DFT results

## MnFeB<sub>3</sub>(1 1 1) slab (Cmcm)
r²SCAN results
surface energy: 2.0 J/m2